First-principles data

| Formula | Symmetry | Case | Method | Remark | Result |
|---|---|---|---|---|---|
| Mn2PdTe6 | P-31m | - | r²SCAN+rVV10 | - | unsigned quadrupole coupling constant (QCC) of Pd 12.6 MHz; highest NQR transition frequency for Pd 3.78 MHz; tellurium electric field gradient (Vzz) 16.8 ×10²¹ V/m²; EFG asymmetry parameter η at the Te site 0.32 |
| Ru5GaGe4 | P4/mmm | - | DFT-r2SCAN | - | gallium electric field gradient (Vzz) 0.64 ×10²¹ V/m²; EFG asymmetry parameter η at the Ga site 0.00; unsigned quadrupole coupling constant (QCC) of Ga 2.66 MHz; highest NQR transition frequency for Ga 1.33 MHz |
| W5NiIr6 | Immm | - | DFT-r2SCAN | - | interband imaginary permittivity ε″ at 3 eV 26; interband imaginary permittivity ε″ at 5 eV 14 |
| Ca2Au3Al5 | Cmc2_1 | - | DFT-r2SCAN | metallic, and in good metals electrons carry most of the heat | bulk-to-shear modulus ratio 2.18; longitudinal sound velocity 4.48 km s⁻¹; transverse sound velocity 2.39 km s⁻¹; Debye sound velocity vD 2.67 km s⁻¹; Debye temperature TD 296 K; minimal lattice thermal conductivity (k_min) 0.72 W m⁻¹ K⁻¹ |
| Sc2TiO5 | Pnma | - | DFT-r2SCAN | - | Ti–O nearest-neighbor distance 1.83 Å; Sc–O nearest-neighbor distance 2.02 Å |
| SrScGa2 | P4/mmm | - | DFT-r2SCAN | - | Re εr at 633 nm wavelength -3.1; imaginary permittivity ε″ at 633 nm 22 |
| MgNiSnO(PO4)2 | Pnma | - | r²SCAN+U | - | occupation n_3p per P atom 1.0; mean energy of the filled phosphorus 3p states measured from the valence band edge -5.90 eV; occupation n_2p per O atom 5.1; mean energy of the filled oxygen 2p states measured from the valence band edge -3.55 eV |
| LaY3Au2 | Pmc21 | - | DFT-r2SCAN | - | volume per atom 27.4 Å³/atom |
| AlSn4Sb5 | R3m | - | DFT-r2SCAN | - | electronic band gap at the r2SCAN level without SOC 0.25 eV |
| Nb12WSn3 | Pmmm | Sn-119 Mossbauer data | DFT-r2SCAN | - | ⟨δ⟩ relative to CaSnO3 or SnO2 1.42 mm/s |
| Ag2AuSn4 | C2/m | - | DFT-r2SCAN | - | formation energy 0.03 eV/atom |
| Y4Ge2SeS | P2/m | - | DFT-r2SCAN | - | volume-specific absorption cross-section σ_abs/V of a small sphere in H₂O (400–700 nm) 16 μm²/μm³; volume-specific absorption cross-section σ_abs/V of a small sphere in H₂O (700–1350 nm) 6.6 μm²/μm³ |